First-principles data

According to r²SCAN, orthorhombic Ni₁₄CuGe (Amm2) has a magnitude of the Ge quadrupole coupling constant of 10.7 MHz and a highest-frequency Ge NQR line of 1.77 MHz.
At the r²SCAN level, monoclinic Nb₂CoSi₂ (C2/m) shows an average atomic basin volume of niobium from Bader analysis of 14.4 Å³, an average atomic basin volume of cobalt from Bader analysis of 12.8 Å³ and an average atomic basin volume of silicon from Bader analysis of 14.6 Å³.
According to r²SCAN, rhombohedral Ca₄Ag₂Zn (R-3m) has an abs. cross section per particle volume (small sphere in water, 400–700 nm) of 49 μm²/μm³ and an abs. cross section per particle volume (small sphere in water, 700–1350 nm) of 4.2 μm²/μm³.
According to r²SCAN, rhombohedral Sc₈GeAs₃Se₄ (R-3m) has an enthalpy of formation of -1.69 eV per atom.
At the r²SCAN level, tetragonal CrFe₂Ni (I-4m2) shows a shear modulus of 75.6 GPa, a Young's modulus of 195 GPa, a Poisson's ratio σ of 0.29, a crystallographic density Dx of 7.89 g/cm³, a K of 155 GPa and a universal elastic anisotropy index of 1.7.
At the r²SCAN level, tetragonal MgNi₂IrC (P4/mmm) shows an enthalpy of formation of -0.13 eV per atom.
At the r²SCAN level, orthorhombic BaSbO(BO₃) (Pnma) shows an energy offset between the first and second valence bands of 0.00 eV.
At the r²SCAN level, monoclinic PdAu₂Zn₆ (C2/m) shows a C44 of 71.9 GPa, a C55 of 39.9 GPa, a C66 of 67.5 GPa, a C15 of 3.2 GPa, a C25 of 4.6 GPa and a C35 of -0.7 GPa.
According to r²SCAN, Ti2FePt2CuAl2 (P-4m2) has a plasma frequency of 3.02 eV, a r.m.s. Fermi speed of 3.22 ×10⁵ m/s, a bulk resistivity × electron mean free path of 18.5 ×10⁻¹⁶ Ω m², a lowest plasma frequency ωp of 3.02 eV, a largest principal plasma frequency of 3.03 eV and a product of resistivity and electron mean free path along the most favourable axis of 18.4 ×10⁻¹⁶ Ω m².
According to r²SCAN, cubic ScHfZnGa (F-43m) has a density of states at the Fermi level with spin-orbit coupling of 0.42 per eV per atom.
At the HSE06 level, orthorhombic Y₂HfS₅ (Pnma) shows a calculated Eg of 2.05 eV.
According to r²SCAN with spin–orbit coupling, monoclinic NaAlH₃BP₂O₁₀ (C2/c) has a spin splitting ΔEVB of 0.00 meV, a valence-band spin-splitting coefficient α of 0.00 eV Å, a conduction-electron spin splitting of 0.00 meV and a conduction band spin splitting parameter αc of 0.00 eV Å.
At the r²SCAN level, monoclinic BaPaPN₄ (P2₁/m) shows an enthalpy of formation of -1.37 eV per atom.
At the r²SCAN+U level, Rb3Mn2Cl2F5 (I4/mmm) shows an electron effective mass in the ab plane of 0.51 mₑ and a conduction-band effective mass along c of 0.44 mₑ.
According to r²SCAN, rhombohedral Ni₃RhSe₆ (R3) has a first-neighbor distance r(Ni–Se) of 2.40 Å and a first-neighbor distance r(Rh–Se) of 2.46 Å.
At the r²SCAN with spin–orbit coupling level, cubic MnInCr₄Se₈ (F-43m) shows a local orbital moment on Mn for spin quantisation along the a axis of 0.008 Bohr magnetons and a local orbital moment on Cr for spin quantisation along the a axis of -0.006 Bohr magnetons.
At the HSE06 level, monoclinic Sr₅Cr₂N₆ (C2/c) shows a calculated Eg of 1.43 eV.
According to r²SCAN, tetragonal Y₂Ni₄ZnGa₃ (P-4m2) has an yttrium 4d occupation number per atom of 2.1, a centroid of the occupied Y 4d PDOS (EF = 0) of -2.56 eV, a nickel 3d occupation number per atom of 8.9, a centroid of the occupied Ni 3d PDOS (EF = 0) of -1.95 eV, a zinc 3d occupation number per atom of 9.9 and a centroid of the occupied Zn 3d PDOS (EF = 0) of -7.35 eV.
At the r²SCAN level, orthorhombic VFeRuPt (Pmmm) shows a logarithmic volume derivative of the magnetic moment of 1.90 and a K of 208 GPa.
At the r²SCAN level, orthorhombic TaMoB₄ (Immm) shows a C44 of 199 GPa, a C55 of 190 GPa and a C66 of 238 GPa.
According to HSE06, monoclinic CdMn₅Br₁₂ (C2/m) has a calculated Eg of 4.14 eV.
According to r²SCAN, triclinic Ru₃Rh₆Pt₂ (P-1) has a ρλ along the worst axis of 7.57 ×10⁻¹⁶ Ω m².
At the HSE06 level, TlCaRhF6 (Imma) shows a calculated minimum direct band gap of 3.55 eV, a calculated Eg^SOC of 3.49 eV and a calculated minimum direct band gap with spin-orbit coupling of 3.52 eV.
At the r²SCAN level, La2NiGaSe5 (Cmc21) shows an electron effective mass m* of 0.73 mₑ.
According to r²SCAN, Sc2IrCu (P4/mmm) has an enthalpy of formation of -0.72 eV per atom.
According to r²SCAN, orthorhombic La₄AgSiN (Cmcm) has an interband part of Im ε(ω) at a photon energy of 3 eV of 10 and an interband part of Im ε(ω) at a photon energy of 5 eV of 5.8.
According to r²SCAN+rVV10, monoclinic TlSmP₂Se₆ (P2₁) has a C44 of 21.3 GPa, a C55 of 14.3 GPa, a C66 of 17.7 GPa, a C15 of 1.1 GPa, a C25 of 2.0 GPa and a C35 of 1.8 GPa.
At the r²SCAN shifted to the HSE06 gap level, orthorhombic CaZnSiO₄ (Cmcm) shows a refractive index n along [100] at λ = 589 nm of 1.72, a refractive index along the b axis at 589 nm of 1.75 and an index of refraction for c-polarized light (589 nm) of 1.76.
According to r²SCAN, CoPdGa2 (P4/mmm) has an abs. cross section per particle volume (small sphere in water, 400–700 nm) of 17 μm²/μm³ and an abs. cross section per particle volume (small sphere in water, 700–1350 nm) of 9.7 μm²/μm³.
At the r²SCAN level, rhombohedral RbIr(PO₄)₂ (R-3) shows a calculated band gap Eg of the nonmetallic spin channel of 3.61 eV.
At the r²SCAN+U level, monoclinic CuCr₂(P₂O₇)₂ (P2₁/c) shows an avg. Bader charge (Cu) of 1.29 e, an avg. Bader charge (Cr) of 2.03 e, an avg. Bader charge (P) of 3.90 e and an avg. Bader charge (O) of -1.50 e.
According to r²SCAN, BaCd2F7 (I4/mmm) has a reflectivity at 450 nm of 2 %, a reflectivity at 550 nm of 2 %, a reflectivity at 633 nm of 1 % and a reflectivity at 650 nm of 1 %.